Calculated properties

We ran r2SCAN+U on CaMn2AsO4 (C2) and found that its principal component of the electric field gradient at the calcium site is -2.40 ×10²¹ V/m², its quadrupole asymmetry parameter for calcium is 0.99, its Ca quadrupolar coupling constant C_Q (absolute value) is 2.37 MHz, its Ca NQR frequency ν_NQR (highest line) is 0.454 MHz, its principal component of the electric field gradient at the arsenic site is -24.5 ×10²¹ V/m² and its quadrupole asymmetry parameter for arsenic is 0.56.
We ran r2SCAN+rVV10 shifted to the HSE06 gap on Np₂CeK₃Se₆ (C2/m) and found that its n(589 nm, E ⊥ ab) is 2.27, its b-axis refractive index at 589 nm is 2.59 and its refractive index at 589 nm for light polarized along a is 3.02.
We ran r2SCAN with spin–orbit coupling on Fe₉Sc₂Y (R3̄m) and found that its magnetocrystalline anisotropy constant is -0.48 MJ/m³ and its magnetic anisotropy ΔE is -0.058 meV per magnetic atom.
We ran r2SCAN+rVV10 on NbAs(001) deposited on rhombohedral GeTe(112̄0) and found that its interface dipole potential step ΔV is -0.28 eV.
We ran DFT (r2SCAN) on ZnPd₆Ni (P4/mmm) and found that its plasma frequency is 5.23 eV, its RMS Fermi velocity is 4.02 ×10⁵ m/s, its ρλ is 8.82 ×10⁻¹⁶ Ω m², its lowest plasma frequency ω_p is 5.13 eV, its ω_p,max is 5.27 eV and its figure of merit ρλ along the optimal transport axis is 8.78 ×10⁻¹⁶ Ω m².
We ran r2SCAN+U on CsVOF3 (Pbam) (at 300 K) and found that its median lifetime of the phonons responsible for heat conduction along the easiest heat-flow direction is 0.79 ps.
We ran DFT (r2SCAN) on Sn₅Nb₆La (R3̄m) and found that its second-order elastic constant C14 is -10.6 GPa.
We ran r2SCAN with spin–orbit coupling on MoV₂Se₆ (C2/m) and found that its orbital moment of V with magnetisation in the [0.69 0 1] direction is -0.008 μ_B.
We ran DFT (r2SCAN) on TiCuAu (I4mm) and found that its Cu quadrupolar coupling constant C_Q (absolute value) is 0.243 MHz, its Cu NQR frequency ν_NQR (highest line) is 0.121 MHz, its principal component of the electric field gradient at the gold site is -10.4 ×10²¹ V/m², its quadrupole asymmetry parameter for gold is 0.00, its Au quadrupolar coupling constant C_Q (absolute value) is 138 MHz and its Au NQR frequency ν_NQR (highest line) is 69.0 MHz.
We ran r2SCAN+U on NpNiTbO₆ (P3̄1c) (remark: 4f levels left out) and found that its DFT+SOC formation energy is -2.808 eV atom⁻¹.
When a native germanium interstitial (Geᵢ) in chalcopyrite BeGeP₂ is calculated with hybrid DFT (HSE06) (remark: further charges may be stable), the (3+/2+) CTL above the VBM is 0.33 eV, the (3+/2+) CTL below the CBM is 1.29 eV, the (2+/0) CTL above the VBM is 0.82 eV and the (2+/0) CTL below the CBM is 0.79 eV.
When Ba6Au2Ga (Fmmm) is calculated with r2SCAN+rVV10, the plasma frequency is 1.99 eV, the RMS Fermi velocity is 3.00 ×10⁵ m/s, the ρλ is 40.2 ×10⁻¹⁶ Ω m², the lowest plasma frequency ω_p is 1.42 eV, the ω_p,max is 2.40 eV and the figure of merit ρλ along the optimal transport axis is 27.3 ×10⁻¹⁶ Ω m².
We ran r2SCAN+U on goethite (FeO₂H) (Pnma) (T/K = 600) and found that its heat-capacity-weighted anharmonic linewidth (% of frequency) is 3.8.
We ran DFT (r2SCAN) on recoil-free γ-ray resonance absorption by gold-197 in Au₂MgSrSi₂ (P3̄m1) and found that its quadrupole splitting ΔE_Q of Au is 3.14 mm/s, its principal component of the electric field gradient at the gold site is 29.6 ×10²¹ V/m² and its quadrupole asymmetry parameter for gold is 0.00.
When recoil-free γ-ray resonance absorption by iridium-193 in Ir₂CrNa₂S₆ (C2/m) is calculated with DFT (r2SCAN), the quadrupole splitting ΔE_Q of Ir is 1.49 mm/s, the principal component of the electric field gradient at the iridium site is 8.88 ×10²¹ V/m² and the quadrupole asymmetry parameter for iridium is 0.74.
We ran DFT (r2SCAN) on Cu₃Pt₁₂Fe (P4/mmm) and found that its principal component of the electric field gradient at the iron site is -0.03 ×10²¹ V/m².
When Ir₂Ni₂Co₃ (C2/m) is calculated with DFT (r2SCAN), the Ir quadrupolar coupling constant C_Q (absolute value) is 133 MHz and the Ir NQR frequency ν_NQR (highest line) is 74.4 MHz.
When Ti₂GaN(101̄1) deposited on B₄C(010) is calculated with r2SCAN+rVV10, the interface dipole potential step ΔV is -1.04 eV.
When inverse spinel TiFe₂O₄ (Imma) is calculated with r2SCAN+U, the ΔH_f is -2.25 eV atom⁻¹. Experiment gives TiFe2O4 (spinel, Fd-3m) a formation enthalpy of -1501.2 kJ/mol (298 K).
When NbFeF₆ (P1̄) is calculated with r2SCAN+U, the root mean square displacement (RMSD) of F along the crystallographic a axis at 298 K is 0.146 Å, the b-axis RMS displacement of F at 298 K is 0.145 Å and the F c-axis RMS displacement at 298 K is 0.144 Å.
When CrTlGeSe₃ (P2₁/m) is calculated with r2SCAN with spin–orbit coupling, the Cr orbital moment for magnetization along the b axis is -0.002 μ_B and the orbital moment of Cr with magnetisation in the [0.68 0 1] direction is -0.003 μ_B.
When recoil-free γ-ray resonance absorption by gold-197 in Bi₂AuPtBa (P2₁/m) is calculated with r2SCAN+rVV10, the quadrupole splitting ΔE_Q of Au is -0.34 mm/s, the principal component of the electric field gradient at the gold site is -3.06 ×10²¹ V/m² and the quadrupole asymmetry parameter for gold is 0.58.
We ran DFT (r2SCAN) on TaIrB3 (Cmcm) and found that its Ir quadrupolar coupling constant C_Q (absolute value) is 210 MHz and its Ir NQR frequency ν_NQR (highest line) is 114 MHz.
We ran DFT (r2SCAN) on Sr₃RuC₃N₃ (P6₃/m) and found that its average volume per atom is 18.6 Å³/atom.
We ran r2SCAN with HSE06 band edges on a native oxygen interstitial (Oᵢ) in Y₂Ba₃O₆ (I4/mmm) (in the growth limit that most favours this defect) (remark: further charges may be stable) and found that its ΔE_f(q = 0) with the Fermi energy at the VBM is 0.56 eV.
We ran r2SCANh on Ti₂GeC MAX phase (P6₃/mmc) and found that its ΔH_f is -0.90 eV atom⁻¹.
When a hydrogen vacancy defect (Vac(H)) in BaSn₂O₄H₂ (P2₁/m) (2e site (0.7, 0.25, 0.78)) is calculated with hybrid DFT (HSE06) (remark: further charges may be stable), the (+/-) CTL above the VBM is 0.72 eV and the (+/-) CTL below the CBM is 1.93 eV.
We ran DFT (r2SCAN) on PdCaBaO₃ (C2/m) and found that its hole Fröhlich coupling constant is 4.72 and its h⁺ polaron binding energy is 238 meV.
We ran DFT (r2SCAN) on the 193Ir Mössbauer spectrum of K3PbIrO6 (R-3c) and found that its quadrupole splitting ΔE_Q of Ir is -4.38 mm/s, its principal component of the electric field gradient at the iridium site is -28.4 ×10²¹ V/m² and its quadrupole asymmetry parameter for iridium is 0.00.
We ran DFT (r2SCAN) on Au₂NbZrGe₄ (P4mm) and found that its principal component of the electric field gradient at the gold site is 13.8 ×10²¹ V/m², its quadrupole asymmetry parameter for gold is 0.00, its Au quadrupolar coupling constant C_Q (absolute value) is 182 MHz and its Au NQR frequency ν_NQR (highest line) is 91.0 MHz.
We ran r2SCAN+rVV10 on UCr₂K₂Te₆ (C2/m) and found that its average Bader volume of K is 23.2 Å3, its average Bader volume of Cr is 12.7 Å3, its average Bader volume of U is 22.5 Å3 and its average Bader volume of Te is 43.9 Å3.
We ran r2SCAN with spin–orbit coupling on MnHg₂Cl₆ (C2/m) and found that its magnetocrystalline anisotropy constant is 0.013 MJ/m³ and its magnetic anisotropy ΔE is 0.017 meV per magnetic atom.